According to r²SCAN, cubic Mg2Ni6N (space group Fm-3m, No. 225) has a mean Mg Bader volume of 5.0 Å³, a mean Ni Bader volume of 13.6 Å³ and a mean N Bader volume of 7.8 Å³.
At the r²SCAN shifted to the HSE06 gap level, orthorhombic Rb2K2Au2O (space group Immm, No. 71) shows a n_a(589 nm) of 2.38, a RI at 589 nm (along b) of 2.65 and a c-axis refractive index at 589 nm of 2.41.
According to r²SCAN+U, rhombohedral Na4GaCr3O8 (space group R-3m, No. 166) has a number of electrons in occupied 4s states per Ga atom of 0.5, a centre of gravity of the occupied Ga 4s states with respect to the top of the valence band of -6.04 eV, a number of electrons in occupied 4p states per Ga atom of 0.7, a centre of gravity of the occupied Ga 4p states with respect to the top of the valence band of -4.46 eV, a number of electrons in occupied 3d states per Cr atom of 4.1 and a centre of gravity of the occupied Cr 3d states with respect to the top of the valence band of -2.03 eV.
At the r²SCAN level, rhombohedral CmSb5O12 (space group R-3m, No. 166) shows an electron effective mass m* of 1.60 m_e.
At the r²SCAN level, TbRh2Ge2 (space group I4/mmm) shows an unscreened Drude plasma energy of 4.16 eV, a minimum Drude plasma frequency over polarization directions of 3.45 eV, an energy of the lowest plasmon mode of 15.31 eV, a quasi-static Q_LSPR (−ε_1/ε_2) at 633 nm of 0.03, a solar energy absorption of an opaque layer of 44 % and a light transmittance τ_v of a 10 nm layer of 31 %.
At the r²SCAN level, hcp technetium shows an unscreened Drude plasma energy of 8.32 eV, a minimum Drude plasma frequency over polarization directions of 7.69 eV, an energy of the lowest plasmon mode of 11.18 eV, a quasi-static Q_LSPR (−ε_1/ε_2) at 633 nm of 0.07, a solar energy absorption of an opaque layer of 29 % and a light transmittance τ_v of a 10 nm layer of 10 %.
According to r²SCAN, cubic PdGa2 (space group Fm-3m, No. 225) has a calculated electronic band gap of 0.00 eV.
According to r²SCAN+rVV10, trigonal Ba2OClF (space group P3m1, No. 156) has a ΔE(VB1–VB2) of 0.10 eV.
At the r²SCAN level, orthorhombic NiSnS (space group Pca2_1, No. 29) shows an elastic stiffness constant C11 of 221 GPa, an elastic stiffness constant C12 of 55.5 GPa, an elastic stiffness constant C13 of 54.0 GPa, an elastic stiffness constant C22 of 215 GPa, an elastic stiffness constant C23 of 50.4 GPa and an elastic stiffness constant C33 of 226 GPa.
According to r²SCAN+U, rhombohedral Mg2ZnNpO6 (space group R3, No. 146) has a mean atomic volume of 11.4 Å³/atom.
According to r²SCAN, monoclinic MgTi5 (space group Cm, No. 8) has a ρλ product along the least favorable axis of 71.4 ×10⁻¹⁶ Ω m².
According to r²SCAN, RbK2H3 (space group Immm) has an electron effective mass m_e* along the a direction of 0.45 m_e, a m_e*[010] of 0.53 m_e and a conduction-band effective mass along c of 0.67 m_e.